First-principles data

H_i near the SiO2/4H-SiC(1-100) interface (amorphous SiO2 layer, 1.8 Å away from interface 2, bonded to 1 oxygen atom(s) when the charge is +1 and 1 when it is -1) was studied in HSE06 (remark: one site in one model; involves a charge that breaks a bond of the interface's own; the H stays a proton, with its electrons on the stack's own atoms; this method missed its lab check), where its isotropic C-13 hyperfine coupling of the atom with the largest spin density, charge state 0 equals 103.0 MHz.